| formula | system | method | remark | change in the ferromagnetic slab's spin moment on coating [μB per molecule] |
|---|---|---|---|---|
| clean nickel (111) surface | ordered monolayer of the carboxylic acid C3H6O2 (R-COOH → RCOO* + ½ H2, R = ethyl), 1-molecule cell, 4.81 molecules/nm² | rev-vdW-DF2 | not checked against measurements; uncertain by about 0.2 μB | 0.2 |